Calculated properties

Formula  Symmetry  Case  Method  Remark  Result
alpha-GeSe  Pnma  P on Se's site, with the pure elements as reservoirs  r2SCAN+rVV10 with HSE06 band edges  not checked against measurements  formation energy with Fermi level in mid gap 0.84 eV; most stable charge with Fermi level in mid gap -1 e
OH-covered am-InGaZnO4 in a rearranged geometry, with 1.7 × 10¹⁴ OH/cm² replaced by Cl  -  reaction OH(surface) + 1/2 Cl2(g) → Cl(surface) + 1/2 O2(g) + 1/2 H2(g), in-plane supercell area: 1.16 nm2  HSE06//r2SCAN+rVV10  not checked against measurements; one patch of a glass that a learned potential made  mean reaction energy (from zero up to this coverage) 0.83 eV
freestanding HfO2 membrane with (111) faces and 5 cation layers, derived from the centrosymmetric Pbcn polymorph  -  reference cell for hkl: 4.9 × 5.7 × 5.2 Å, O → NH substitutions per face: 2 per 48 Å²  LDA on r2SCAN+rVV10 geometries  not checked against measurements; it may have no barrier to the lower form; only metastable  surface energy (mean of both faces, relative to the crystal and free NH3 and H2O at 0 K) 2.19 J/m2; energy relative to the bulk monoclinic (P21/c) phase and free NH3 and H2O at 0 K 843.3 meV per cation; energy change from the bare film (per O replaced by NH, taking up NH3 and giving off H2O, negative if favorable) 0.932 eV
O-precovered Ru(0001) (θ = 0.25 ML, hcp hollows, 2×2 structure)  -  H2 adsorbed, 1.01 nm² periodic slab model  r2SCAN+rVV10  not checked against measurements  molecular adsorption energy (negative if bound) -0.70 eV
alpha-quartz SiO2  P3221  Ga on Si's site, charge +1, spin 1, about C1 symmetry, nucleus: O with 1 Si at 1.69 Å and 1 Ga at 1.93 Å, with the most spin, mean of 2 alike  r2SCAN on HSE06 geometries  HSE06, which gave the structure, may spread the hole too far; in a test radical the isotropic part was over 25% off the all-electron value  isotropic ¹⁷O hyperfine coupling a -38.1 MHz; axial ¹⁷O hyperfine coupling b (A∥ = a + 2b) -49.2 MHz
c-BN  -  N monovacancy, charge +2, spin 1/2, about Td symmetry, nucleus: B with 3 N at 1.49 Å, with the most spin, mean of 4 alike  HSE06 hybrid DFT  in a test radical the isotropic part was over 25% off the all-electron value  isotropic ¹¹B hyperfine coupling a 11.6 MHz; axial ¹¹B hyperfine coupling b (A∥ = a + 2b) 9.68 MHz
ferroelectric o-phase (Pca21) Hf0.5Zr0.5O2 (111) layer between two grounded Ru (0001) contacts  -  6 cation planes thick, ordered alloy, hcp Ru strained to fit the film, abrupt single-domain model, polarization counted from cubic fluorite, with Y in place of all the outermost cations and 1/2 O removed for each outermost cation at its top interface, at the top electrode  RPBE on r2SCAN+rVV10 geometries  the same calculation in r2SCAN+rVV10 missed its lab check; includes any change in the interface's bonding  change in the electron barrier on polarization switching (pointing away from the electrode minus toward it) 0.44 eV
AlN(0001) with a 3:4 ratio of adsorbed F to top-layer Al  -  Hf atom (bonded to 4 Cl, and to 2 F of the surface) of intact adsorbed HfCl4, surface coverage 1.00 nm⁻²  r2SCAN ΔSCF on r2SCAN+rVV10 geometries  not checked against measurements; the slab has an unscreened polarization field; a bond of the surface opens; less sure for a transition metal in a compound  core-level Hf 4f7/2 binding-energy shift (relative to Hf bonded to 4 Cl in gaseous HfCl4) -0.29 eV; initial-state part of the Hf 4f7/2 shift (relative to Hf bonded to 4 Cl in gaseous HfCl4) 0.73 eV; final-state (screening) part of the Hf 4f7/2 shift (relative to Hf bonded to 4 Cl in gaseous HfCl4) -1.02 eV
amorphous Si3N4, surface groups: 4.3 NH2/nm² + 4.3 NH/nm²  -  reaction NH2* + BuNH2 → C4H10N* + NH3 (BuNH2 = butylamine), 1.16 nm² periodic slab model  r2SCAN+rVV10  its edge-sharing tetrahedra may be unusually reactive; one patch of a glass that a learned potential made; the slab has a lower form  length of the new Si-N bond in the product 1.72 Å
Cl-terminated Si(001)-(2×1)  -  reaction Ge2H6(g) + Cl* → GeH3* + GeH3Cl(g) (exchange with a surface group; the two bonds swap partners) at a surface Si atom, 2.36 nm² simulation cell  RPBE//r2SCAN+rVV10  not checked against measurements; includes a rearrangement after desorption; other bonds change too; the product isn't quite the equation's  desorption energy of the gaseous product -1.23 eV
gaseous Ni(N2)  -  name: (dinitrogen)nickel  r2SCAN-D4//ωB97X-D3(BJ)  not checked against measurements; the double hybrid and the other functionals disagree  vertical electron affinity 0.94 eV; adiabatic electron affinity (the anion is in loosely held pieces) 0.23 eV
gaseous BMe2(OCH2CF3)  -  name: dimethyl(2,2,2-trifluoroethoxy)borane  ωB97X-D3(BJ)  -  Hirshfeld charge on the B atom 0.23 e; least positive Hirshfeld charge on one methyl ligand -0.07 e; most positive Hirshfeld charge on one methyl ligand -0.06 e; Hirshfeld charge on the 2,2,2-trifluoroethoxo ligand -0.10 e
gas-phase reaction Si(NMe2)3(Me-amd) → Si(NMe2)2(Me-amd) + NMe2  -  Me-amd: N,N'-dimethylacetamidinato  a collision-limit estimate on ωB97M(2)//PBE0-D3(BJ)  not checked against measurements  log10 of an upper bound on the high-pressure rate constant in s⁻¹ (200 °C) -19.7; log10 of an upper bound on the high-pressure rate constant in s⁻¹ (300 °C) -12.7; log10 of an upper bound on the high-pressure rate constant in s⁻¹ (400 °C) -7.8
aqueous cleavage of the Si-O bond of Si(OSi(OH)3)2F-OSi(OH)3 (a cluster model of SiO2) by HF with H3O⁺  -  extra explicit H2O: 3, etchant: 1 mol/L, preassociated, mechanism: associative  ωB97M-V/SMD//B3LYP-D4  this method missed its lab check  gas-phase electronic part of the Gibbs energy barrier at 25 °C -51.1 kJ/mol; continuum solvation part of the Gibbs energy barrier at 25 °C 35.6 kJ/mol; zero-point part of the Gibbs energy barrier at 25 °C 18.4 kJ/mol; thermal enthalpy part of the Gibbs energy barrier at 25 °C -5.0 kJ/mol; entropic (-TΔS) part of the Gibbs energy barrier at 25 °C 69.9 kJ/mol
4H-SiC  -  Li atom occupying a Si lattice site, 4H, Si(k) site, q = -3, defect concentration 1×10²⁰ cm⁻³, free-carrier scattering neglected, directionally averaged  r2SCAN + T-matrix and Boltzmann transport  this method missed its lab check on dopants that give free carriers; the defect's scattering is probably a little low  lattice thermal conductivity at 300 K (free paths limited by boundaries to 20 nm) 26.9 W/(m K); lattice thermal conductivity at 300 K (free paths limited by boundaries to 100 nm) 64.4 W/(m K); lattice thermal conductivity at 300 K (free paths limited by boundaries to 1000 nm) 140 W/(m K)
the gas-phase abstraction CuCl + SiCl3 → Cu + SiCl4  -  -  ωB97M-V//ωB97X-D3(BJ)  this method missed its lab check on transition metals' reaction enthalpies  reaction enthalpy at 298 K -93.4 kJ/mol; Gibbs energy of reaction at 100 °C and 1 bar -71.1 kJ/mol; Gibbs energy of reaction at 200 °C and 1 bar -65.2 kJ/mol; Gibbs energy of reaction at 300 °C and 1 bar -59.4 kJ/mol; Gibbs energy of reaction at 400 °C and 1 bar -53.7 kJ/mol
pair of neutral N and Ca atoms in vacuum  -  lowest-lying state found, measured from the free-atom dissociation limit  scalar-relativistic MP2  not checked against measurements; the basis may hold a barely bound electron too tightly  interaction energy (0.5 Å apart) 384.0 eV
initially bare CoSi2(111), ending in a Si-Co-Si trilayer, after adsorbing 0.9 H per nm²  -  reaction H(g) → H(surface), in-plane supercell area: 1.10 nm2  rev-vdW-DF2//r2SCAN+rVV10  not checked against measurements  mean reaction energy (from zero up to this coverage) -2.91 eV
M-phase (P21/c) ZrO2 (-101) film with 16 layers of metal ions and vacuum on both sides  -  nothing adsorbed on either face  r2SCAN+rVV10  not checked against measurements  spacing between cation layers 7 and 8 (counted from the surface, mean of both faces) 1.982 Å; spacing between cation layers 8 and 9 (counted from the surface, mean of both faces) 1.983 Å
gaseous AlHF2  -  name: difluorohydridoaluminium  r2SCAN-D4//ωB97X-D3(BJ)  -  adiabatic ionization energy 11.73 eV
freestanding Hf0.5Zr0.5O2 membrane with (001) faces and 6 cation layers, derived from the polar oIII polymorph (Pca2_1)  -  polar direction c, Hf/Zr/Hf/Zr plane sequence, per 26 Å² cell the positive face gains 1 F⁻ and the negative face an equal number of H⁺  HSE06 on r2SCAN+rVV10 geometries  not checked against measurements; rough, as the bare film leaves this phase  energy change from the bare film (per pair of charges put on the faces, taking up HF, negative if favorable) -0.986 eV
Sn_Ru in a-Ru50Ta50  -  averaged over sites  r2SCAN meta-GGA  not checked against measurements; a learned potential made the glass; only 2 sites gave a value  substitution energy (against bulk Sn and bulk Ru) 0.55 eV
bare anatase TiO2(101)  -  top Ti atom (originally bonded to 5 O) carrying 1 hfac (the surface has 1 H on its O atoms), 1.55 nm² cell  r2SCAN+rVV10  -  Bader charge of the Ti atom 2.39 e; total Bader charge of the ligands -0.72 e; outward displacement of the Ti atom 0.11 Å; length of the Ti atom's shortest bond to the surface 1.88 Å; number of the Ti atom's remaining bonds to the surface 5
AbC AcB-stacked antiparallel bilayer HfSe2  -  +2% in-plane biaxial strain, sites labeled bottom to top, uppercase for anions and lowercase for cations  r2SCAN+rVV10  not checked against measurements  interlayer spacing between the facing atomic planes 3.198 Å; electrostatic potential step (vacuum above minus below) 46.5 mV; interlayer shear mode of rigid layers 11.7 cm-1; interlayer breathing mode of rigid layers 26.1 cm-1; mean electrostatic potential at the upper layer's atoms minus the lower's 38.3 mV; electron transfer from the lower layer to the upper -1.06 ×10¹² cm⁻²
gas-phase reaction cyclo[CH2CH2CH2CH2CH2CH2CH2CH2] → cyclo[CH2CH2CH2CH2CH2CH2CHCH] + H2  -  -  rev-vdW-DF2//PBE0-D3(BJ)  the same calculation in ωB97M-V missed its lab check on main-group barriers  activation enthalpy at 298 K (one step) 434.2 kJ/mol
Se-substitutional Pd in freestanding ML 2H-WSe2  -  -  rev-vdW-DF2  a lower bound, as the guest's own compounds aren't counted; not checked against measurements  formation energy when neutral (W-rich, with Pd from fcc Pd) 1.68 eV; formation energy when neutral (Se-rich, with Pd from fcc Pd) 2.42 eV
uncovered (111) face of iridium  -  O atom (bonded to 3 Ir of the surface) of reacted N2O (split into N2 (on Ir) and O (on Ir)), surface coverage 0.98 nm⁻²  r2SCAN+rVV10  other products may be lower  shortest bond length O-Ir (to the surface) 2.03 Å; longest bond length O-Ir (to the surface) 2.04 Å; height above the adsorbate-free surface's top heavy atom 1.3 Å
Cl on S's site in free-standing monolayer MoSSe (Janus 2H)  -  -  r2SCAN+rVV10  such values missed their lab check  transition level above valence band (+1/0) 1.14 eV; transition level below conduction band (+1/0) 0.52 eV; transition level relative to the vacuum level (+1/0) -4.74 eV; transition level above valence band (0/-1) 1.86 eV; transition level below conduction band (0/-1) -0.20 eV; transition level relative to the vacuum level (0/-1) -4.02 eV
amorphous oxide with a metal composition of In:Ga:Zn = 4:1:1  -  In atom (bonded to 5 O; to 6 O without the defect; 2.44 Å from the defect) at an O vacancy (charge +2; the missing O was bonded to 3 In and 1 Zn; nearest metals In at 2.4 Å, In at 2.4 Å, In at 2.5 Å, Zn at 2.5 Å and Zn at 3.2 Å)  r2SCAN meta-GGA  not checked against measurements; a learned potential made the glass; without the cell's charged background, about 0.2 eV higher per unit of positive charge; with the core hole its sign may differ  initial-state In 1s binding-energy shift (relative to its element's mean in the defect-free film) 0.17 eV; initial-state In 1s binding-energy shift (relative to the same atom without the defect) 0.34 eV